Computed values

| Compound | Symmetry | Case | experiment | Functional | Remark | Surface energy [J/m2] |
|---|---|---|---|---|---|---|
| Zr₂Pt₂GaSb | I4̄2d, no. 122 | (110) facet, 6.6 Å film | - | DFT (r2SCAN) | - | 1.8 |
| ThNCl | P4/nmm, no. 129 | (100) facet, 12.1 Å film | - | hybrid DFT (HSE06) | - | 0.9 |
| Mn2Pd6Ag | C2/m | (001) surface, 7.8 Å film | - | MACE-MPA-0 (machine-learned potential) | not the ground state | 1.7 |
| MgCu₅ | C2/m, no. 12 | (100) facet, 11.6 Å film | - | hybrid DFT (HSE06) | doubtful: it includes the strain energy of another functional's geometry | 1.5 |
| PtSeTe | C2/m, no. 12 | (010) facet, 6.0 Å film | - | PET-OMat-S (machine-learned potential) | - | 0.7 |
| AgInSeTe | R3m, no. 160 | (112̄0) facet, 6.7 Å film | - | DFT-PBEsol | - | 0.3 |
| Sc₃GaO | Cmcm, no. 63 | (110) facet, 12.7 Å film | - | r2SCAN+D3(BJ)-ATM | - | 1.7 |
| MgRh₄Se₈ | F4̄3m, no. 216 | (001) facet, 10.4 Å film | - | rMS-RPBEl | doubtful: it includes the strain energy of another functional's geometry | 0.3 |
| FeCo₆Pd | P3m1, no. 156 | (112̄0) facet, 3.8 Å film | - | hybrid DFT (HSE06) | doubtful: it includes the strain energy of another functional's geometry | 1.6 |
| BaPtZn₃ | Cmc2₁, no. 36 | (010) facet, 18.0 Å film | - | r2SCAN+SOC | doubtful: it includes the strain energy of another functional's geometry | 0.6 |
| Zr | Fm-3m | (110) surface, 11.0 Å film | Zr (α (hcp), P63/mmc): mean surface energy = 1.9 J/m² | PET-OMAD-S (machine-learned potential) | - | 1.7 |
| BaCaNi | P21/m | (010) surface, 10.4 Å film | - | DFT-PBEsol | - | 0.6 |
| Ca₅Zn₄Ge | P4/mmm, no. 123 | (110) facet, 10.1 Å film | - | DFT-PBEsol | - | 0.7 |
| MgGa₂GeO₆ | C2/c, no. 15 | (100) facet, 8.3 Å film | - | hybrid DFT (HSE06) | - | 0.2 |
| Rb₂TiF₅ | Immm, no. 71 | (010) facet, 6.3 Å film | - | PBEsol+SOC | doubtful: it includes the strain energy of another functional's geometry | 0.4 |
| B₂NP | P4̄m2, no. 115 | (100) facet, 7.2 Å film | - | PET-OMat-S (machine-learned potential) | - | 1.2 |
| Hf2ZrNbN4 | P-6m2 | (11-20) surface, 7.7 Å film | - | hybrid DFT (HSE06) | doubtful: it includes the strain energy of another functional's geometry | 2.4 |
| Rh₂InP | Pmmn, no. 59 | (100) facet, 5.3 Å film | - | DFT-PBEsol | - | 1.6 |
| Fe₃Co₃Ni | I4mm, no. 107 | (110) facet, 6.9 Å film | - | r2SCAN+rVV10 | doubtful: it includes the strain energy of another functional's geometry | 2.8 |
| Ca₂GeS₄ | Fddd, no. 70 | (001) facet, 11.3 Å film | - | hybrid DFT (HSE06) | - | 0.4 |
| Ag₄Al₃ | I4/mmm, no. 139 | (101) facet, 8.5 Å film | - | LDA (VWN) | doubtful: it includes the strain energy of another functional's geometry | 1.2 |
| Sn₂Te₅ | C2/m, no. 12 | (100) facet, 5.8 Å film | - | TM | doubtful: it includes the strain energy of another functional's geometry | 0.1 |
| Mg₃Ga | Pm3̄m, no. 221 | (111) facet, 7.5 Å film | - | r2SCAN+SOC | - | 0.6 |
| CsSnF₃ | Pnma, no. 62 | (010) facet, 4.5 Å film | - | DFT (LDA) | doubtful: it includes the strain energy of another functional's geometry | 0.2 |